Calculated properties

Ta at the Σ5 (310)[001] symmetric tilt grain boundary in bcc Mo, 1.27 solute atoms per nm² by r2SCAN (remark: this method missed its lab check; the solute's site lies off the boundary plane) → segregation energy from its most stable site in bulk Mo (negative if bound) (most stable site) 0.03 eV